Computed values

HgZnTe2 (P-4m2) by MACE-MPA-0 (machine-learned potential) → formation energy -0.33 eV per atom
LaScCu2O2Te2 (P4mm) by r²SCAN → formation energy -1.92 eV per atom
LaIBr2 (Cmc2_1) by rev-vdW-DF2 → formation energy -2.21 eV per atom
ilmenite-type MgSnO3 (R-3) by MACE-MPA-0 (machine-learned potential) → formation energy -2.24 eV per atom
TiAuCl6 (P-1) by DFT-LDA (remark: doubtful: it includes the strain energy of another functional's geometry) → formation energy -1.18 eV per atom
YIn4N5 (I-4m2) by r²SCAN → formation energy -0.39 eV per atom
TaCoAl (Imma) by GGA-PBEsol → formation energy -0.40 eV per atom
HgMg3Te4 (Amm2) by TM → formation energy -0.64 eV per atom
RbGaH (R-3m) by GGA-PBEsol → formation energy -0.18 eV per atom
Al4As3Bi (P-43m) by HSE → formation energy -0.43 eV per atom
Ni6BiSb (Cmmm) by DFT-LDA → formation energy -0.02 eV per atom
KYO2 (P63/mmc) by DFT-LDA (remark: doubtful: it includes the strain energy of another functional's geometry) → formation energy -3.10 eV per atom